When H2O adsorbed on the Ru(10-15) surface precovered with 8.9 × 10^14 O atoms/cm² (surface cell area 1.35 nm²) is calculated with rev-vdW-DF2 (remark: the layer rearranges into a higher form than its reference, and a lower one may exist; the search may have missed a lower arrangement of the layer), the net Bader charge on the adsorbate is 0.11 e, the work function change on adsorption is -0.13 eV and the highest harmonic wavenumber of the adsorbate is 3314 cm-1.
When BH3 adsorbed on the Mo(110) surface precovered with 8.0 × 10^14 O atoms/cm² (surface cell area 1.12 nm²) is calculated with rev-vdW-DF2 (remark: the layer rearranges into a higher form than its reference, and a lower one may exist), the net Bader charge on the adsorbate is -0.61 e, the work function change on adsorption is 0.06 eV and the highest harmonic wavenumber of the adsorbate is 2237 cm-1.